Simulation summary

At the r²SCAN level, a strontium-for-zirconium substitution in tetragonal ZrCo2Si2 (I4/mmm) (1 out of 5) shows an a-axis length of 3.771 Å, a lattice parameter c of 9.634 Å, a ⟨dNN⟩ (dopant site, 16-fold coordination) of 3.014 Å and a change in average atomic volume of 3.137 %.
According to HSE, a (110)-oriented tetragonal Ag5Ti2 surface (I4/mmm) (slab thickness = 10.2 Å) has a computed band gap of 0.00 eV.
At the BLYP level, rhombohedral Ga4In3P3As4 (R3m) shows a computed energy gap between occupied and unoccupied states of 0.000 eV.
According to r²SCAN+SOC, a (101)-oriented tetragonal AlW4Nb5 surface (P4/mmm) (slab thickness = 12.7 Å) has a workfunction of 3.88 eV.
According to rVV10, PoSbBr (P3m1) has a compression modulus of 32 GPa.
At the GGA-PBEsol level, a phosphorus-for-arsenic substitution in monoclinic SnLa4AsS2 (P2/m) (1 out of 4) shows a D(E) averaged from about 0.4 eV below to about 0.4 eV above EF of 0.402 states/eV per atom.
According to MS-B86bl, tetragonal AgZrHf (P4/mmm) has a D(E) averaged from about 0.2 eV below to about 0.2 eV above EF of 0.462 states/eV per atom.
At the optB86b-vdW level, a (110)-oriented L10 IrTa surface (slab thickness = 10.1 Å) shows a workfunction of 4.82 eV.
According to GGA-PBEsol, a (001)-oriented cubic NbGe surface (P213) (slab thickness = 15.3 Å) has a D(E) averaged from about 0.2 eV below to about 0.2 eV above EF of 0.515 states/eV per atom.
According to HSE, a (110)-oriented orthorhombic Pt2TaSi3 surface (Pmc21) (slab thickness = 10.0 Å) (remark: doubtful: it includes the strain energy of another functional's geometry) has a surface formation energy of 1.99 J/m^2.
According to GLLB-SC, monoclinic Ga2SSe2 (Cm) has a hole effective mass (harmonic mean over directions) of 0.872 m₀.
At the GGA-PBEsol level, a cadmium-for-aluminum substitution in monoclinic Al2Zn3Ag2 (C2/m) (1 out of 8) shows a D(E) averaged from about 0.4 eV below to about 0.4 eV above EF of 0.308 states/eV per atom.
At the HSE12s level, the (001) surface of Zr2BN (Cmcm) (9.5 Å film) shows a D(E) averaged from about 0.2 eV below to about 0.2 eV above EF of 0.364 states/eV per atom.
At the r²SCAN level, a neutral zirconium vacancy defect (site 2 of 2) in rhombohedral MoTiZr2C4 (R3m) (calculated in a cell of 32 atoms) shows a D(E) averaged from about 0.4 eV below to about 0.4 eV above EF of 0.333 states/eV per atom.
At the HSE level, a zinc-for-indium substitution in tetragonal GaIn2P2Sb (I-4m2) (1 out of 10) (remark: doubtful: it includes the strain energy of another functional's geometry) shows a substitutional energy of 0.30 eV.
At the v2-sregTM level, a lead-for-silver substitution in monoclinic Ag2Pd5 (C2/c) (Pb doping level: 25%) shows a D(E) averaged from about 0.4 eV below to about 0.4 eV above EF of 1.014 states/eV per atom.
According to rVV10, a 2D form of rhombohedral SnCu2Cl6 (R3) (thickness of 4 layers) (remark: doubtful: the gap is so narrow that the bands may be inverted) has a hole effective mass (harmonic mean over directions) of 1.565 m₀.
At the r²SCAN level, a (101)-oriented tetragonal Nb2Si surface (I4/mcm) (slab thickness = 5.9 Å) shows an average nearest-neighbor distance ⟨dNN⟩ of 2.580 Å, a slab thickness between the outermost nuclei of 4.201 Å and a minimum atomic pair distance r_min of 2.525 Å.
According to HLE16, a neutral manganese vacancy defect in MnNaSi2O6 clinopyroxene (calculated in a cell of 40 atoms) has a net magnetic moment of the simulation cell (spin only) of 9 Bohr magnetons and a largest local magnetic moment (spin contribution) of 3.607 Bohr magnetons.
According to HSE03, triclinic CuPt8Y3 (P1) has a D(E) averaged from about 0.4 eV below to about 0.4 eV above EF of 0.464 states/eV per atom.
At the HSE level, the (001) surface of Au5Ag6Zn (Immm) (18.1 Å film) (remark: doubtful: the k-mesh, or the interpolation on it, may be too coarse) shows a workfunction of 4.45 eV.
At the r²SCAN level, As substituting for Zn in Ag2ZnSiO4 (Pc) (1 in 4) shows an a-axis length of 5.650 Å, a length of lattice vector b of 5.346 Å, a lattice parameter c of 9.389 Å, a ⟨dNN⟩ (dopant site, 4-fold coordination) of 2.087 Å and a change in average atomic volume of 2.110 %.
At the r²SCAN level, a neutral beryllium vacancy defect in tetragonal Be2SrPAs (I4mm) (25-atom supercell, referenced to the pure elements) shows an energy of formation of 2.01 eV.
At the PET-OMat-S (machine-learned potential) level, a neutral ruthenium antisite on the tantalum site in tetragonal Ru2TaHf3 (P4/mmm) (24-atom supercell, referenced to the pure elements) shows an energy of formation of -0.59 eV.
According to HSE, trigonal Zn2Rh3Zr (P-3m1) (remark: doubtful: it includes the strain energy of another functional's geometry) has a heat of formation of -0.87 eV atom⁻¹.
According to rev-vdW-DF2, a zinc-for-silicon substitution in tetragonal NbSiSe (P4/nmm) (1 out of 8) (remark: doubtful: it includes the strain energy of another functional's geometry) has a substitutional energy of 0.72 eV.
According to SevenNet-l3i5 (machine-learned potential), a lithium-for-niobium substitution in C15 Co2Nb (Fd-3m) (1 out of 8) has a substitutional energy of 0.91 eV.
According to GGA-PBEsol, a germanium-for-carbon substitution (next to 4 Si) in trigonal WHfSi2C4 (P3m1) (1 out of 16) has a D(E) averaged from about 0.4 eV below to about 0.4 eV above EF of 0.362 states/eV per atom.
According to r²SCAN, a (101) film of FeAu4 (about 8 Å thick ({551} on the underlying cubic axes)) has a net spin moment of 0.65 Bohr magnetons per atom.
At the PET-OMAD-S (machine-learned potential) level, a neutral Zn vacancy in BaPtZn (P63/mmc) (24-atom cell, from the pure elements) shows an energy of formation of 1.13 eV.
At the optB88-vdW level, a tantalum-for-titanium substitution in tetragonal ZnNiPtTi (I-4m2) (1 out of 8) shows a D(E) averaged from about 0.4 eV below to about 0.4 eV above EF of 0.728 states/eV per atom.
At the GGA-PBEsol level, Zr2TiSnO8 (C222) shows a heat of formation of -2.95 eV atom⁻¹.